At the PBEsol on HSE06 geometries level, a potassium-on-gallium substitution (KGa) in wurtzite GaN (charge +1, spin 3/2, about Cs symmetry, nucleus: Ga with 4 N at 1.95 Å, 2.79 Å from the atom with the most spin) (remark: a state with opposed spins is lower; the ground state is unsure) shows a nuclear quadrupole coupling constant (NQCC) of gallium-69 of -1.03 MHz and a net spin within the atom's Voronoi cell of -0.002 electrons.